First-principles data

* NaAgLi2S2 (P-4m2): DFT-PBE mixing energy relative to NaLiS and AgLiS in the F4̄3m structure 3.276 meV/atom
* O₂V(R), (100) surface plane, d_slab = 9.1 Å: RPBE net magnetic moment μ 0.33 μ_B/atom
* BiGa₂Sb(112̄0) slab (#160), d_slab = 8.9 Å: DFT-PBEsol electron affinity 4.06 eV
* GaMg₁₄Mo (#38), neutral H in an interstitial position, 32-atom cell, chemical potentials of the pure elements: AM05 (remark: doubtful: it includes the strain energy of another functional's geometry) formation energy -0.39 eV
* LaNbO₄(001) slab (#88), d_slab = 8.6 Å: vdW-DF2 electron affinity 3.42 eV
* SSeW, two-dimensional crystal: DFT-HSE06 (remark: doubtful) valence band maximum below the vacuum level 6.20 eV
* Ag₂In₃(0001) slab (#164), d_slab = 11.7 Å: DFT-PBEsol (remark: doubtful) DOS within ~0.2 eV of EF 0.520 states/eV per atom
* sphalerite-type CdSe(110) slab, d_slab = 10.9 Å: DFT-PBE γ_surf 0.28 J/m²
* Mg3ZnS4 (P4/mmm), (110) surface, 12.7 Å film: HSE06@PBE electron affinity 3.51 eV
* CdAl2O4 (I41/amd), Cu substituting for Cd, 1 in 4: DFT-PBE unit-cell parameter a 5.952 Å, unit cell dimension c 8.379 Å, average nearest-neighbor distance at the 4-coordinate dopant site 2.013 Å, atomic volume change ΔΩ/Ω0 -2.515 %
* As₂Ga₃InSb₂ (#42): PET-MAD-S 1.6 (machine-learned potential) formation enthalpy -0.30 eV per atom
* ReS₄W (#8), two-dimensional crystal, layer number N = 1: PBE+D3(BJ) DOS within ~0.2 eV of EF 0.485 states/eV per atom
* CaClPSr (#123): DFT-PBEsol bulk elastic modulus 44 GPa
* Pb₃Se₂Te(100) slab (#71), d_slab = 6.7 Å: MACE-MPA-0 (machine-learned potential) γ_surf 0.40 J/m²
* BiSbSnTe₄ (#160), two-dimensional crystal, 2 monolayers: DFT-HSE06 (remark: doubtful) electron affinity 4.42 eV
* half-Heusler LiInSn (F-43m), Pb substituting for In, 1 in 8: PW91 DOS within ~0.4 eV of EF 0.202 states/eV per atom
* MoNiSi (#216): revPBE DOS within ~0.4 eV of EF 1.075 states/eV per atom, spin polarization near the Fermi level 13.09 %, highest spin magnetic moment among all atomic sites 0.874 μB
* VFe2Al (Fm-3m), (110) surface, 6.0 Å film: DFT-PBEsol (remark: doubtful) WF 4.82 eV
* K₄PdPt(112̄0) slab (#166), d_slab = 8.0 Å: HSE06@PBE valence band maximum below the vacuum level 3.31 eV
* PW(101̄0) slab (#186), d_slab = 5.2 Å: WC WF 4.92 eV
* Co₃S₄ (#141), neutral vacant S site, 28-atom cell, Co-rich growth conditions: DFT-r2SCAN (remark: doubtful: it includes the strain energy of another functional's geometry) formation energy 0.96 eV
* HfRe₂ (#194): DFT-PBEsol DOS within ~0.4 eV of EF 0.849 states/eV per atom
* S₃Se₂Zn₅(100) slab (#5), d_slab = 8.6 Å: DFT (LDA) valence band maximum below the vacuum level 5.68 eV
* Ge₃PbSi₂ (#44), As dopant on a Ge site (next to 2 Pb and 2 Si), As doping level: 16.7%: DFT-PBEsol unit-cell parameter a 4.032 Å, lattice parameter b 12.26 Å, unit cell dimension c 5.880 Å, average nearest-neighbor distance at the 4-coordinate dopant site 2.586 Å, atomic volume change ΔΩ/Ω0 0.518 %
* MoSeTe (#164), two-dimensional crystal, 3 monolayers: HSE06@PBE (remark: doubtful) valence band maximum below the vacuum level 4.35 eV
* CaZnF4 (I41/a): HSE06@PBE computed widest DOS gap near the Fermi level EF 7.493 eV, computed HOMO-LUMO gap 7.493 eV
* AlClO (#59), two-dimensional crystal, 3 monolayers: r2SCAN+D3(BJ) electron affinity 1.38 eV
* B₂CSe, two-dimensional crystal: HSE06@PBE computed VBM–CBM gap 1.45 eV
* ferroelectric LiNbO₃(112̄0) slab (#161), d_slab = 10.4 Å: HSE06@PBE computed smallest valence-to-conduction band gap at the same k-point 5.039 eV [lab value: bulk LiNbO3 (R3c): smallest direct gap = 4.3 eV (single crystal, 298 K, direct transition)]
* Al₂As₉Ga₄In₆N₃ (#156): DFT-PBEsol density ρ 5.423 g/cm3, ⟨dNN⟩ 2.354 Å, unit-cell parameter a 3.953 Å, unit cell dimension c 39.32 Å, average bond length from As to its 4 closest atoms 2.491 Å, average bond length from N to its 4 closest atoms 2.292 Å
* BrCdNZn (#160): DFT-PBE unit-cell parameter a 3.506 Å, unit cell dimension c 20.00 Å, density ρ 6.358 g/cm3, ⟨dNN⟩ 2.393 Å, minimum distance between any two atoms 2.111 Å
* Al₂As₃Ga₂N (#5): SevenNet-0 (machine-learned potential) mixing energy relative to Ga₄NAs₃ and Al₄NAs₃ in the I4̄2m structure -11.22 meV/atom